I2KO6Rb (Pm) by SevenNet-0 (machine-learned potential) => formation enthalpy -1.03 eV/atom
YMnIr2Al (I-4m2) by r2SCAN+rVV10 (remark: not the ground state) => formation enthalpy -0.73 eV/atom
Ni9InSb2 (P-3m1) by DFT (PBEsol) => formation enthalpy -0.17 eV/atom
Cu2In2SSeTe2 (P1) by DFT (PBEsol) => formation enthalpy -0.33 eV/atom
AsB6P2Sb3 (P3m1) by vdW-DF-cx (remark: doubtful: it includes the strain energy of another functional's geometry) => formation enthalpy 0.17 eV/atom
MnHfO3 (R-3) by DFT (PBEsol) => formation enthalpy -2.57 eV/atom
Be2BiPb2Sb3 (C2) by TM (remark: doubtful: it includes the strain energy of another functional's geometry) => formation enthalpy 0.24 eV/atom
Cs2SN2 (R-3m) by MS2 (remark: doubtful: it includes the strain energy of another functional's geometry) => formation enthalpy -0.67 eV/atom
CrMo2Os6Si3 (Immm) by DFT (PBEsol) => formation enthalpy -0.03 eV/atom
CMoV (Cmmm) by DFT-LDA (remark: doubtful: it includes the strain energy of another functional's geometry) => formation enthalpy -0.26 eV/atom
HgCu4 (I4/m) by PET-OMAD-S (machine-learned potential) => formation enthalpy 0.06 eV/atom
GeMgO4Zn (Cmc21) by MACE-MPA-0+D3(BJ) (machine-learned potential) => formation enthalpy -2.06 eV/atom
SiTiV (P4/nmm) by HSE06 hybrid DFT (remark: doubtful: it includes the strain energy of another functional's geometry) => formation enthalpy -0.42 eV/atom
W4Si3C (Fmm2) by PET-MAD-S 1.6 (machine-learned potential) => formation enthalpy 0.16 eV/atom
MoNi (Pmma) by MACE-MPA-0 (machine-learned potential) => formation enthalpy -0.02 eV/atom
Al2Fe3GaNi3Ta3 (Imm2) by r2SCAN meta-GGA => formation enthalpy -0.33 eV/atom